Computed values

compound & symmetry & method & ΔE$_{mix}$ vs. Pm Zr$_2$SSe$_2$Te and Pm Hf$_2$SSe$_2$Te [meV/atom] \\
\hline
HfZr3S2Se4Te2 & Cm & HSE06+D3(BJ) & 1.451 \\